1. amorphous In-Ga-Zn oxide (In:Ga:Zn = 5:1:6), O atom (bonded to 2 In, 1 Ga and 1 Zn; 3.46 Å from the defect) at an O vacancy (charge +2; the missing O was bonded to 2 In and 1 Ga; nearest metals Ga at 1.8 Å, In at 2.4 Å, In at 2.6 Å, Zn at 3.2 Å and In at 3.5 Å): HSE06 on r2SCAN geometries (remark: such values missed their lab check; a learned potential made the glass) C_Q(¹⁷O) -2.05 MHz
2. amorphous indium gallium oxide with an atomic In:Ga ratio of 1:1, O atom (bonded to 2 In and 1 Ga; 3.05 Å from the defect) at an O vacancy (charge 0; the missing O was bonded to 1 In and 2 Ga; nearest metals Ga at 1.4 Å, In at 1.9 Å, Ga at 2.2 Å, In at 3.6 Å and Ga at 3.7 Å): HSE06 on r2SCAN geometries (remark: such values missed their lab check; a learned potential made the glass) C_Q(¹⁷O) 2.28 MHz
3. amorphous In-Ga-Zn oxide (In:Ga:Zn = 2:3:1), O atom (bonded to 1 In, 1 Ga and 2 Zn; 3.53 Å from the defect) at interstitial H (charge +1; as a hydroxyl; nearest metals Ga at 2.5 Å, In at 2.6 Å, Ga at 2.7 Å, In at 2.9 Å and Ga at 2.9 Å): LAK on r2SCAN geometries (remark: such values missed their lab check; a learned potential made the glass) C_Q(¹⁷O) 2.06 MHz
4. glassy Ga2O3, O atom (bonded to 3 Ga at 1.84 to 1.98 Å) (the lower in coupling of 2 such), defect-free, melt-quenched sample 5: HSE06 on r2SCAN geometries (remark: such values missed their lab check; a learned potential made the glass) C_Q(¹⁷O) 4.92 MHz
5. amorphous InGaZnO_x (In/Ga/Zn molar ratio 1/2/1), O atom (bonded to 2 Ga and 1 Zn at 1.82 to 1.93 Å) (the lower in coupling of 2 such), defect-free, melt-quenched sample 7: HSE06 on r2SCAN geometries (remark: such values missed their lab check; a learned potential made the glass) C_Q(¹⁷O) 5.02 MHz
6. amorphous indium gallium oxide with an atomic In:Ga ratio of 1:5, O atom (bonded to 1 In and 2 Ga; 3.20 Å from the defect) at an O vacancy (charge 0; the missing O was bonded to 1 In and 2 Ga; nearest metals Ga at 1.3 Å, Ga at 1.8 Å, In at 2.4 Å, Ga at 3.3 Å and Ga at 3.6 Å): HSE06 on r2SCAN geometries (remark: such values missed their lab check; a learned potential made the glass) C_Q(¹⁷O) 5.18 MHz
7. amorphous indium gallium oxide with an atomic In:Ga ratio of 3:1, O atom (bonded to 4 In at 2.03 to 2.28 Å), defect-free, melt-quenched sample 7: r²SCAN (remark: such values missed their lab check; a learned potential made the glass; the sign means little, as η is near 1) C_Q(¹⁷O) -1.45 MHz, quadrupolar asymmetry 0.96
8. amorphous Ga-Zn oxide (Ga:Zn = 5:1), O atom (bonded to 1 Ga and 2 Zn; 2.89 Å from the defect) at an O vacancy holding two H (charge 0; as two H on metals; the missing O was bonded to 3 Ga; nearest metals Ga at 1.7 Å, Ga at 1.9 Å, Ga at 2.0 Å, Ga at 3.2 Å and Zn at 3.2 Å): HSE06 on r2SCAN geometries (remark: such values missed their lab check; a learned potential made the glass; includes a lasting rearrangement of the glass) C_Q(¹⁷O) 4.95 MHz
9. amorphous indium gallium oxide with an atomic In:Ga ratio of 2:1, O atom (bonded to 4 In at 2.13 to 2.27 Å), defect-free, melt-quenched sample 7: r²SCAN (remark: such values missed their lab check; a learned potential made the glass) C_Q(¹⁷O) -1.57 MHz, quadrupolar asymmetry 0.83
10. amorphous InGaZnO_x (In/Ga/Zn molar ratio 1/3/6), O atom (bonded to 4 Zn; 2.89 Å from the defect) at an O vacancy holding one H (charge +1; as H on metal; the missing O was bonded to 1 In, 1 Ga and 2 Zn; nearest metals Zn at 1.9 Å, Zn at 2.0 Å, Ga at 2.4 Å, In at 2.4 Å and Zn at 2.9 Å): r²SCAN (remark: such values missed their lab check; a learned potential made the glass) C_Q(¹⁷O) 1.80 MHz, quadrupolar asymmetry 0.25
11. amorphous InGaZnO_x (In/Ga/Zn molar ratio 3/1/2), O atom (bonded to 2 In and 2 Zn; 3.04 Å from the defect) at an O vacancy (charge +2; the missing O was bonded to 2 In and 1 Zn; nearest metals Zn at 2.2 Å, In at 2.6 Å, In at 2.6 Å, Zn at 2.9 Å and In at 3.1 Å): HSE06 on r2SCAN geometries (remark: such values missed their lab check; a learned potential made the glass) C_Q(¹⁷O) -1.83 MHz
12. amorphous indium zinc oxide with an atomic In:Zn ratio of 1:2, O atom (bonded to 1 In and 3 Zn; 3.55 Å from the defect) at an O vacancy holding one H (charge -1; as H on metal; the missing O was bonded to 4 Zn; nearest metals Zn at 1.8 Å, Zn at 1.8 Å, Zn at 2.0 Å, Zn at 2.1 Å and Zn at 2.9 Å): r²SCAN (remark: such values missed their lab check; a learned potential made the glass; it may ionize in a larger cell; metals trap two of the electrons, and in HSE06 such forms are almost never as stable as charge +1) C_Q(¹⁷O) -0.97 MHz, quadrupolar asymmetry 0.86
13. amorphous In-Ga-Zn oxide (In:Ga:Zn = 2:1:2), O atom (bonded to 2 In and 2 Zn; 3.42 Å from the defect) at an O vacancy holding two H (charge 0; as two H on metals; the missing O was bonded to 3 In and 1 Zn; nearest metals In at 2.0 Å, Zn at 2.1 Å, In at 2.2 Å, In at 2.3 Å and Zn at 3.6 Å): r²SCAN (remark: such values missed their lab check; a learned potential made the glass) C_Q(¹⁷O) 2.29 MHz, quadrupolar asymmetry 0.71
14. amorphous gallium zinc oxide with an atomic Ga:Zn ratio of 1:1, O atom (bonded to 3 Ga at 1.85 to 1.87 Å), defect-free, melt-quenched sample 5: HSE06 on r2SCAN geometries (remark: such values missed their lab check; a learned potential made the glass) C_Q(¹⁷O) 5.63 MHz
15. amorphous Ga-Zn oxide (Ga:Zn = 2:1), O atom (bonded to 2 Ga and 1 Zn; 3.65 Å from the defect) at interstitial H (charge -1; as H on metal; nearest metals Zn at 1.6 Å, Zn at 1.7 Å, Zn at 2.8 Å, Ga at 3.0 Å and Zn at 3.1 Å): LAK on r2SCAN geometries (remark: such values missed their lab check; a learned potential made the glass; usually not the lowest form at this charge) C_Q(¹⁷O) 5.36 MHz
16. amorphous InGaZnO_x (In/Ga/Zn molar ratio 10/1/1), O atom (neighbours Zn at 2.12 Å (which has 5 O), In at 2.13 Å (6 O), In at 2.14 Å (6 O), In at 2.26 Å (4 O); 3.0 Å from the defect) at an O vacancy holding one H (charge -1; as H on metal; the missing O was bonded to 4 In; nearest metals In at 2.0 Å, In at 2.4 Å, Zn at 2.6 Å, In at 2.8 Å and In at 2.8 Å): LAK on r2SCAN geometries (remark: such values missed their lab check; a learned potential made the glass; it may ionize in a larger cell; metals trap two of the electrons, and in HSE06 such forms are almost never as stable as charge +1; includes a lasting rearrangement of the glass) C_Q(¹⁷O) 2.54 MHz, quadrupolar asymmetry 0.75
17. amorphous indium zinc oxide with an atomic In:Zn ratio of 1:3, O atom (bonded to 1 In and 3 Zn; 3.37 Å from the defect) at an O vacancy (charge 0; the missing O was bonded to 4 Zn; nearest metals Zn at 1.6 Å, Zn at 1.8 Å, Zn at 1.9 Å, Zn at 2.1 Å and Zn at 3.5 Å): r²SCAN (remark: such values missed their lab check; a learned potential made the glass) C_Q(¹⁷O) 1.99 MHz, quadrupolar asymmetry 0.62
18. amorphous Ga-Zn oxide (Ga:Zn = 1:2), O atom (neighbours Ga at 1.84 Å (which has 4 O), Zn at 1.89 Å (4 O), Zn at 1.92 Å (4 O); H at 2.26 Å; 2.26 Å from the defect) at interstitial H (charge -1; as H on metal; nearest metals Ga at 1.5 Å, Ga at 2.6 Å, Zn at 2.9 Å, Zn at 3.0 Å and Ga at 3.1 Å): HSE06 on r2SCAN geometries (remark: such values missed their lab check; a learned potential made the glass; usually not the lowest form at this charge; includes a lasting rearrangement of the glass) C_Q(¹⁷O) 5.63 MHz, quadrupolar asymmetry 0.46
19. amorphous InGaZnO_x (In/Ga/Zn molar ratio 1/4/1), O atom (bonded to 3 Ga; 2.96 Å from the defect) at an O vacancy (charge 0; the missing O was bonded to 2 Ga and 1 Zn; nearest metals Zn at 1.3 Å, Ga at 1.5 Å, Ga at 2.9 Å, Ga at 3.2 Å and Ga at 3.3 Å): r²SCAN (remark: such values missed their lab check; a learned potential made the glass) C_Q(¹⁷O) 6.00 MHz, quadrupolar asymmetry 0.35
20. amorphous InGaZnO_x (In/Ga/Zn molar ratio 1/1/2), O atom (bonded to 1 In and 3 Zn; 2.95 Å from the defect) at interstitial H (charge -1; as H on metal; nearest metals Zn at 1.8 Å, Zn at 1.8 Å, Zn at 2.5 Å, Zn at 2.7 Å and In at 3.0 Å): LAK on r2SCAN geometries (remark: such values missed their lab check; a learned potential made the glass; usually not the lowest form at this charge) C_Q(¹⁷O) 2.91 MHz
21. amorphous indium zinc oxide with an atomic In:Zn ratio of 1:5, O atom (bonded to 4 Zn at 1.94 to 2.02 Å) (the higher in coupling of 2 such), defect-free, melt-quenched sample 4: HSE06 on r2SCAN geometries (remark: such values missed their lab check; a learned potential made the glass) C_Q(¹⁷O) 1.38 MHz
22. amorphous indium zinc oxide with an atomic In:Zn ratio of 5:1, O atom (bonded to 4 In; 3.36 Å from the defect) at interstitial H (charge -1; as a hydroxyl; nearest metals In at 2.5 Å, In at 2.5 Å, In at 2.6 Å, In at 2.9 Å and In at 2.9 Å): r²SCAN (remark: such values missed their lab check; a learned potential made the glass; the structure isn't a minimum in HSE06; it may ionize in a larger cell; metals trap two of the electrons, and in HSE06 such forms are almost never as stable as charge +1; includes a lasting rearrangement of the glass) C_Q(¹⁷O) 2.63 MHz, quadrupolar asymmetry 0.53
23. amorphous In-Ga oxide (In:Ga = 1:2), O atom (bonded to 1 In and 2 Ga; 3.82 Å from the defect) at interstitial H (charge +1; as a hydroxyl; nearest metals Ga at 2.5 Å, Ga at 2.6 Å, Ga at 2.8 Å, Ga at 2.9 Å and In at 3.1 Å): r²SCAN (remark: such values missed their lab check; a learned potential made the glass; includes a lasting rearrangement of the glass) C_Q(¹⁷O) 6.01 MHz, quadrupolar asymmetry 0.32
24. amorphous InGaZnO_x (In/Ga/Zn molar ratio 1/3/2), O atom (bonded to 2 In and 1 Ga at 1.84 to 2.25 Å), defect-free, melt-quenched sample 8: r²SCAN (remark: such values missed their lab check; a learned potential made the glass) C_Q(¹⁷O) 5.16 MHz, quadrupolar asymmetry 0.37